crystal, space group, theory, remark, ΔE_f [eV/atom]
ScGe₂TaO₆, "Amm2, #38", rev-vdW-DF2, doubtful: it includes the strain energy of another functional's geometry, -2.46
MgScZn₄, "Pmmm, #47", DFT (PBEsol), -, -0.24
Co₃Ge₂, "R3̄m, #166", HSE06 hybrid DFT, doubtful: it relaxed to a cell whose proportions differ from the given one's by over 8%, -0.15
RhIn₂, "Fm3̄m, #225", r2SCAN meta-GGA, -, -0.40
MgCd₂Se₂Te, "Cmc2₁, #36", DFT (PBEsol), -, -0.70
HfGeSi2O8, Immm, DFT (PBEsol), -, -2.56
VAu, "Pmma, #51", RPA@r²SCAN, doubtful: it includes the strain energy of another functional's geometry, -0.01
Hf₈Fe₃Ni, "P422, #89", DFT (PBEsol), -, -0.25
rubidium pentafluoroantimonate(III) (Rb₂SbF₅), "Cmcm, #63", r²SCAN+SOC, doubtful: it includes the strain energy of another functional's geometry, -2.83
ScNbAl₄, "F4̄3m, #216", PET-OMat-S (machine-learned potential), -, -0.41
Co₄MnNi₃B₄, "Amm2, #38", SevenNet-0 (machine-learned potential), -, -0.29
Pb₃CdTe₄, "P4/mmm, #123", r2SCAN meta-GGA, -, -0.46
TiVGaAl, "Pmmm, #47", MACE-MPA-0 (machine-learned potential), -, -0.34
PbHg2ZnTe2S2, Pmm2, r2SCAN meta-GGA, -, -0.30
Co₃PtSi₈, "Pm3̄m, #221", SCAN, doubtful: it includes the strain energy of another functional's geometry, -0.47
Al6AsSb5, P3m1, HSE06 hybrid DFT, doubtful: it includes the strain energy of another functional's geometry, -0.33